SiGeO4 (I-4m2) by MACE-MPA-0 (machine-learned potential) -> energy relative to the composition-weighted average of SiO2 and GeO2 in their Fd-3m forms 2.544 meV atom⁻¹
SiGe3O8 (P-4m2) by PBEsol (remark: doubtful: the cell and its end members may not have kept one structure) -> energy relative to the composition-weighted average of SiO2 and GeO2 in their Fd-3m forms 5.438 meV atom⁻¹